According to GGA-PBE, a neutral lithium-site vacancy in orthorhombic LiNbSO (Pmm2) (32-atom supercell, elemental reference states) has a formation energy E_f of 1.25 eV.